Simulation summary

HfO2 (polar orthorhombic, No. 29) doped with Mg and W on 3.12% and 3.12% of the cation sites respectively, fully relaxed (zero stress), one Hf30MgWO64 SQS realization, single ferroelectric domain, Voigt axes 1 ∥ long lattice vector and 3 ∥ P counted from fluorite | DFT-r2SCAN (remark: not checked against measurements) | piezoelectric constant d33 -1.6 pm/V | piezoelectric constant d31 -5.6 pm/V | piezoelectric constant d32 -1.5 pm/V | piezoelectric constant d15 -4.3 pm/V | piezoelectric constant d24 6.6 pm/V | piezoelectric constant d33,f of a clamped film (along c) -3.47 pm/V
a-SiOₓ (x = 1.75, Si40O70 model), reaction Si-Si + HBr → Si-Br + H-Si of one molecule with one Si-Si bond, one typical bond, r = 2.35 Å, attacked Si with CN_O = 3 and CN_Si = 1, leaving Si with CN_O = 3 and CN_Si = 1, leaving-atom angles to the bond 106°/109°/117° | r2SCAN on r2SCAN+rVV10 geometries (remark: the same calculation in r2SCAN+rVV10 missed its lab check on reaction energies; the glass is a bond-switching model; other bonds change too) | reaction energy (from the free gas and the empty glass, negative if favourable) 1.22 eV
H_i in a-In-Ga-Zn-O (In:Ga:Zn = 3:1:2), Δμ = 0 relative to ½H2, E_F = CBM, sample 3 with 168 atoms | HISS (remark: a learned potential made the glass; the activation energy is too high, to judge by measurements; corrected for the glass's own relaxation) | lowest formation energy plus long-range migration barrier (charge +1) 0.45 eV
zirconium silicate [I41/amd], F_O defect, net magnetization 1 μB (q = 0), 0 μB (q = -1), metastable geometry for q = 0 | DD-r2SCAN + one-dimensional multiphonon theory with HSE06 coupling (remark: one charge is never the lowest (negative U); near or past the s-wave limit, so it only shows fast capture; such values missed their lab check badly, and real capture can be far faster) | direct multiphonon capture cross-section at 300 K (electron capture at charge 0) 1.3e-14 cm²
diffusion of the interstitial O along the Σ9 (221)[1-10] symmetric tilt grain boundary in CsCl-type RuAl | DFT-r2SCAN (remark: not checked against measurements) | segregation energy from the same defect in bulk RuAl (negative if bound) -1.29 eV
Zn adatom (single, isolated) on monolayer h-BN, unreacted with the surface | DFT-PBEsol (remark: the same calculation in r2SCAN+rVV10 missed its lab check) | binding energy against the free atom (positive if bound) 0.05 eV
SiMe3(NMe2) adsorbed on α-quartz SiO2(10-10) with 7.6 vicinal silanols per nm², intact molecule, surface coverage 0.76 nm^-2 | r2SCAN+rVV10 (remark: at best metastable, as a reacted form is lower in r2SCAN+rVV10) | net Bader charge on the adsorbate 0.15 e | vacuum level shift on adsorption -0.86 eV
monoclinic zirconia [P21/c], La_Zr–Ti_Zr center, lowest formation energy configuration for each q | DFT-HSE06 (remark: the supercell may bias an open shell's anisotropy; not checked against measurements) | change in formation energy at a hydrostatic volume change of -1.5% (charge -2, Fermi level at the valence band top) 242 meV | change in formation energy at a hydrostatic volume change of +1.5% (charge -2, Fermi level at the valence band top) -227 meV | change in formation energy at -2% biaxial strain in the (001) plane (charge -2, Fermi level at the valence band top) 489 meV | change in formation energy at +2% biaxial strain in the (001) plane (charge -2, Fermi level at the valence band top) -451 meV | change in formation energy at -1% strain under uniaxial stress along [100] (charge -2, Fermi level at the valence band top) 130 meV | change in formation energy at +1% strain under uniaxial stress along [100] (charge -2, Fermi level at the valence band top) -135 meV